Calculated properties

La₄PtAu (P2₁/m) by r2SCAN meta-GGA => nearest neighbours (La–Pt) 2.93 Å, nearest neighbours (La–Au) 3.04 Å
InGaTeSe (P3m1) by r2SCAN+rVV10 => nearest neighbours (Ga–Se) 2.56 Å, nearest neighbours (In–Ga) 2.60 Å, nearest neighbours (In–Te) 2.78 Å
KTl2CdCl5 (Immm) by r2SCAN+rVV10 => nearest neighbours (Cd–Cl) 2.51 Å, nearest neighbours (Tl–Cl) 3.13 Å, nearest neighbours (K–Cl) 3.61 Å
YAsSe (I4/mmm) by r2SCAN meta-GGA => nearest neighbours (As–As) 2.76 Å, nearest neighbours (Y–Se) 2.88 Å
CaScRuO₆ (P3̄1c) by r2SCAN meta-GGA => nearest neighbours (Ru–O) 1.88 Å, nearest neighbours (Sc–O) 2.08 Å, nearest neighbours (Ca–O) 2.36 Å
PtBi2S (R-3m) by r2SCAN meta-GGA => nearest neighbours (Pt–Bi) 2.82 Å, nearest neighbours (Bi–S) 2.98 Å
Y₂Cu₆Ga (P3̄m1) by r2SCAN meta-GGA => nearest neighbours (Cu–Cu) 2.45 Å, nearest neighbours (Cu–Ga) 2.55 Å, nearest neighbours (Y–Cu) 2.89 Å
BaPt₂As₂ (C2/m) by r2SCAN meta-GGA => nearest neighbours (Pt–As) 2.50 Å, nearest neighbours (Ba–As) 3.42 Å
C18H15Br2NO2 (Pc) by r2SCAN+rVV10 => nearest neighbours (H–N) 1.02 Å, nearest neighbours (C–H) 1.08 Å, nearest neighbours (C–O) 1.24 Å, nearest neighbours (C–C) 1.36 Å, nearest neighbours (C–Br) 1.90 Å
Y₂TeS₂ (P3̄m1) by r2SCAN+rVV10 => nearest neighbours (Y–S) 2.68 Å, nearest neighbours (Y–Te) 3.29 Å
RbSr₂IO₆ (P2₁/c) by r2SCAN meta-GGA => nearest neighbours (I–O) 1.88 Å, nearest neighbours (Sr–O) 2.48 Å, nearest neighbours (Rb–O) 2.61 Å
Ba₃TiSb₃ (Cmce) by r2SCAN+rVV10 => nearest neighbours (Ti–Sb) 2.73 Å, nearest neighbours (Ba–Sb) 3.45 Å
Fe₅Ni₇ (C2/m) by r2SCAN meta-GGA => nearest neighbours (Fe–Ni) 2.44 Å
HgCd₂O₃ (R3̄m) by r2SCAN meta-GGA => nearest neighbours (Hg–O) 1.98 Å, nearest neighbours (Cd–O) 2.30 Å
Mn₁₃Cr₃O₃₂ (C2/m) by r2SCAN+U => nearest neighbours (Mn–O) 1.90 Å, nearest neighbours (Cr–O) 1.91 Å
NpNb₂O₈ (C2/m) by r2SCAN meta-GGA => nearest neighbours (Np–O) 1.79 Å, nearest neighbours (Nb–O) 1.84 Å
BaAgScTe2Se (Cmcm) by r2SCAN+rVV10 => nearest neighbours (Ag–Se) 2.62 Å, nearest neighbours (Ag–Te) 2.73 Å, nearest neighbours (Sc–Se) 2.89 Å, nearest neighbours (Ba–Se) 3.30 Å
Zn2MnO4 (P4322) by r2SCAN+U => nearest neighbours (Mn–O) 1.88 Å, nearest neighbours (Zn–O) 1.96 Å
RbBaCrH₆ (F4̄3m) by r2SCAN meta-GGA => nearest neighbours (Cr–H) 1.74 Å, nearest neighbours (Ba–H) 2.91 Å, nearest neighbours (Rb–H) 2.91 Å
YbPd₂Al₃ (P6/mmm) by r2SCAN meta-GGA => nearest neighbours (Pd–Al) 2.56 Å, nearest neighbours (Yb–Pd) 2.96 Å
ScHfPt (Pnma) by r2SCAN meta-GGA => nearest neighbours (Hf–Pt) 2.63 Å, nearest neighbours (Sc–Pt) 2.70 Å
BaCo₃(CO₃)₄ (R3) by r2SCAN+U => nearest neighbours (C–O) 1.27 Å, nearest neighbours (Co–O) 2.04 Å, nearest neighbours (Ba–O) 2.59 Å
Sr3In4Al2 (Cm) by r2SCAN meta-GGA => nearest neighbours (Al–Al) 2.72 Å, nearest neighbours (In–Al) 2.80 Å, nearest neighbours (Sr–In) 3.36 Å, nearest neighbours (Sr–Al) 3.37 Å
C11H12Cl2N2OS (P-1) by r2SCAN+rVV10 => nearest neighbours (C–Cl) 1.72 Å